Calculated properties

post-perovskite CaIrO₃(010) surface; RPBE; RPBE-calculated chlorine adsorption energy ΔE_Cl*: -2.31 eV
La₁₀Sb₃Te₃(101̄0) surface (P6̄2m, No. 189), slab: large; RPBE; RPBE-calculated chlorine adsorption energy ΔE_Cl*: -2.61 eV
Na2NiO3 (C2/m), (001) surface; RPBE (remark: relaxed again to a volume 10% larger than its try's); RPBE-calculated chlorine adsorption energy ΔE_Cl*: -1.72 eV
intermetallic Mg₃Ni₂Ga(111) surface (Fd3̄m, No. 227); RPBE; RPBE-calculated chlorine adsorption energy ΔE_Cl*: -2.13 eV